Computed values

orthorhombic Eu₂Si₅N₈ (Pmn2₁)
functional: r2SCAN and HSE06
strongest infrared line: 813 cm-1
strongest infrared line's intensity: 2588 km/mol
total infrared intensity: 18675 km/mol
highest polar longitudinal frequency: 1165 cm-1

orthorhombic Zr₃N₄ (Pnma)
functional: r²SCAN
strongest infrared line: 250 cm-1
strongest infrared line's intensity: 4721 km/mol
total infrared intensity: 16967 km/mol
highest polar longitudinal frequency: 760 cm-1

CaZrV2O8 (I-4m2)
functional: r²SCAN
strongest infrared line: 770 cm-1
strongest infrared line's intensity: 6308 km/mol
total infrared intensity: 13958 km/mol
highest polar longitudinal frequency: 979 cm-1

rhombohedral SmNaTe₂ (R3̄m)
functional: r2SCAN+rVV10 and r2SCAN
strongest infrared line: 128 cm-1
strongest infrared line's intensity: 377 km/mol
total infrared intensity: 838 km/mol
highest polar longitudinal frequency: 184 cm-1

triclinic HgV₂P₄O₁₄ (P1̄)
functional: r2SCAN+U and HSE06
strongest infrared line: 1019 cm-1
strongest infrared line's intensity: 2755 km/mol
total infrared intensity: 19472 km/mol
highest polar longitudinal frequency: 1311 cm-1

monoclinic Bi₃O₄Cl (C2/c)
functional: r²SCAN
strongest infrared line: 497 cm-1
strongest infrared line's intensity: 1318 km/mol
total infrared intensity: 6744 km/mol
highest polar longitudinal frequency: 639 cm-1

orthorhombic CdHgS₂ (Pna2₁)
functional: r2SCAN+rVV10 and r2SCAN
strongest infrared line: 202 cm-1
strongest infrared line's intensity: 438 km/mol
total infrared intensity: 1307 km/mol
highest polar longitudinal frequency: 298 cm-1

orthorhombic AlInSr₂O₅ (Cmc2₁)
functional: r²SCAN
strongest infrared line: 384 cm-1
strongest infrared line's intensity: 844 km/mol
total infrared intensity: 5662 km/mol
highest polar longitudinal frequency: 812 cm-1